According to GGA-PBEsol, TaCoNi in I4mm has an atomic volume of 12.7 A^3/atom. At the MS-PBEl level, Bi_{Nb} (site 1 of 3) in Nb₆CN₅ in No. 187 (1 in every 24 substituted) shows an average DOS within approximately ±0.4 eV of the Fermi level of 0.285 states/eV per atom.